1. TiNbAlC (space group P-3m1): isotropic Eliashberg theory in r²SCAN superconducting Tc within the isotropic approximation to Eliashberg theory 0.0 K
2. GaNb3O9 (space group Pmc21), (001) surface plane: r2SCAN (remark: may be polar) specific surface energy 0.71 J m⁻²
3. Ti6N5 (space group C2/m): PBEsol ΔHf -1.85 eV per atom
4. MnO2 (space group I4/m): HSE06 cutoff MFP giving half of the total lattice thermal conductivity at 300 K by the BTE with the HSE06 hybrid functional 162.6 nm, proportion of heat-carrying phonon scattering due to 4-phonon interactions at 300 K (Peierls-Boltzmann equation, HSE06 hybrid functional) 2.4 %, fraction of bulk lattice thermal conductivity retained at a grain size of 50 nm at 300 K (HSE06) 31.4 %
5. Ca2In2S5 (space group Pnma): r2SCAN computed electronic band gap 2.17 eV
6. Zr6N (space group P-31m): r2SCAN ΔHf -0.57 eV per atom
7. CsHf2Te6 (space group Immm): r²SCAN+rVV10, with independent particles k (film, λ = 365 nm) 1.64, 365 nm refractive index (RI) of the film 3.24
8. LaCu2O4 (space group C2/c): r²SCAN+U with the gap of HSE06, with independent particles k (film, λ = 193 nm) 0.53, 193 nm refractive index (RI) of the film 1.82
9. cubic GeTe: r²SCAN+rVV10 ΔHf -0.02 eV per atom; vs measured: GeTe (R3m): formation enthalpy -33.4 kJ/mol (298 K)
10. OsSi (space group Pm-3m): r2SCAN mass per unit volume 14.33 g/cm³, energy relative to the most stable decomposition products 27 meV atom⁻¹, cohesive energy 6.74 eV per atom, electronic density of states at the Fermi level N(EF) 0.13 per eV per atom; vs measured: density 13.98 g/cm³ (CsCl type)
11. Ta4Ni2C (space group Fd-3m): r²SCAN, from the optical spectrum Drude plasma frequency 1.84 eV
12. Y5Au2 (space group C2/c), (31-1) surface plane: r2SCAN (remark: perhaps lowered by a distortion) specific surface energy 1.16 J m⁻²
13. Li2ZnGeO4 (space group Pmn21): r²SCANh, of the electrons alone, at long wavelengths birefringence Δn 0.073, optical refractive index 1.730
14. Y3Pd2In3 (space group P-62m), (10-10) surface plane: r2SCAN specific surface energy 1.16 J m⁻²
15. LiNiO2 (space group C2/m): r²SCAN+DMFT at 600 K, paramagnetic, with an assumed rate for phonons DMFT resistivity at 600 K 1474 uOhm cm
16. Sr2Hf7O16 (space group R-3): r2SCAN incompressibility 197 GPa
17. Sc4GeTe3 (space group Cmmm): r²SCAN, for the best-conducting or the mean polarisation (remark: above a zero of ε1 at 1.04 eV that is too damped to count) ħω_p of the lowest plasmon (most conductive polarisation or polarisation average) 16.80 eV
18. Na3Rh4Ga4 (space group I-43m), spin-orbit: if heavy: r2SCAN minimum over directions of the phonon-limited resistivity ρ at 300 K (r2SCAN, with SOC correction if any) 73.54 uOhm cm, resistivity along the most resistive direction divided by that along the least resistive (r²SCAN, any spin-orbit correction included) 1.00, ρph(77 K) from Ziman's formula (r2SCAN, with any SOC correction) 14.82 uOhm cm, r2SCAN phonon-limited temperature coefficient of resistivity α at 300 K with any correction for spin-orbit coupling 0.348 % per K, electron mean free time in the Drude model at 300 K 8.79 fs, unscreened plasma frequency ωp from the r²SCAN functional 2.75 eV
19. CoScTe (space group F-43m): AMSET without the carriers' screening of phonons (r²SCAN's bands fitted to HSE06's, with spin-orbit coupling) AMSET-calculated hole mobility μh at 600 K 61 cm²/(V s), peak thermoelectric power factor (PF) for holes calculated with AMSET at 600 K 36.4 μW/(cm K²), AMSET-predicted Seebeck coefficient α at nh = 10¹⁹ cm⁻³ and T = 600 K 386 μV/K, maximum p-type thermoelectric figure of merit at 600 K (assumed κL) 1.01, μh (AMSET, 600 K, second-best axis) 61 cm²/(V s), 1/τ_POP (holes, pure crystal, 600 K) 53.5 per ps
20. NiAs-type ScTe: PBEsol ΔHf -1.23 eV per atom
21. InSnBi (space group I4mm): r²SCAN+rVV10 mass per unit volume 8.77 g/cm³, energy relative to the most stable decomposition products 154 meV atom⁻¹, cohesive energy 2.76 eV per atom, electronic density of states at the Fermi level N(EF) 0.51 per eV per atom
22. VFeAs2 (space group Pmc21): r2SCAN computed electronic band gap 0.00 eV
23. CdZnSi2P4 (space group I-4): HSE06 with spin-orbit coupling where it matters, at 300 K HSE06 density-of-states hole mass mdh 0.76 m_0
24. InGa3N4 (space group P-43m): HSE06 ΔHf -0.35 eV per atom